[optB86b-vdW+U] ordered MgS₀.₅Se₀.₅ in R3m: electron band mass = 0.23 mₑ
[PBE] PbCaZr2O6 in P4/mmm (remark: doubtful: it includes the strain energy of another functional's geometry): heat of formation = -2.77 eV per atom
[PBE] VMoC in I4̄m2: V/N = 12.0 Å³/atom
[PBEsol] PdTe2, sheet, -1% biaxial strain in its plane: ionization potential = 5.15 eV